Crystal; Space group; System; Theory; Remark; Maximum zone-center phonon frequency (no LO-TO splitting) [cm^-1]
Ag1 Ga1 Mg2 O4; I-42m, #121; +3.38% shear deformation between [001] and [100]; HSE06; without LO-TO splitting; 657